DFT results

compound  space group  system  theory  remark  result
MgIn2SiO6  R-3, #148  -  PBEsol  -  lowest optical-branch frequency at the BZ center (negative for an imaginary mode) 101.8 cm⁻¹; average ε∞ 4.406; static refractive index n(0) averaged over directions 2.099; double refraction (ne − no) -0.060
LaFeGa5 intermetallic  P4/mmm, #123  -  PBEsol  not the ground state; doubtful  average volume per atom 18 A^3/atom
Mg2CuGa3 intermetallic  Pmm2, #25  -  r2SCAN  -  near-Fermi-level density of states (DOS, window half-width ≈ 0.2 eV) 0.305 states/eV per atom
lithium rhodium nickel carbide LiRh2NiC  P4/mmm, #123  -  PBEsol  -  lowest optical-branch frequency at the BZ center (negative for an imaginary mode) 11.77 cm⁻¹
Si5CGe4  I-4m2, #119  under 6 GPa pressure  r2SCAN  -  cell length a 3.678 Å; c-axis lattice parameter 26.21 Å; ρ 4.149 g/cm³; nearest-neighbor distance averaged over all atoms 2.237 Å; shortest bond length from C to its first coordination sphere 2.065 Å; longest center-to-vertex distance in the C coordination polyhedron 2.065 Å
CaMg2PdPt intermetallic  Cmcm, #63  -  r2SCAN  without LO-TO splitting  highest Γ-point phonon frequency 336 cm⁻¹
strontium copper antimonide SrCu4Sb2  R-3m, #166  -  r2SCAN+SOC  -  near-Fermi-level density of states (DOS, window half-width ≈ 0.2 eV) 0.265 states/eV per atom
YTiRh2 intermetallic  P4/mmm, #123  -  HSE06  -  calculated bandgap energy 0.0 eV
strontium cadmium fluoride SrCdF4  I4_1/a, #88  in the unit cell of SrZnF4  PBEsol  -  nearest-neighbor distance averaged over all atoms 2.258 Å; ⟨dNN⟩ (Cd site, 4-fold coordination) 2.223 Å
Ti3Ir2NiAl3 intermetallic  P-62m, #189  ε_biax = +4.5% in the (0001) plane, all other strains zero  PBEsol  -  near-Fermi-level density of states (DOS, window half-width ≈ 0.2 eV) 0.502 states/eV per atom; strain energy 72.24 meV per atom; average in-plane stress (tensile positive) 15.86 GPa
TaMoAsP  Imm2, #44  -  PET-OMat-S (machine-learned potential)  -  heat of formation -0.6 eV per atom
MgAlIn2 intermetallic  I-4m2, #119  -  HSE06  -  heat of formation 0.0 eV per atom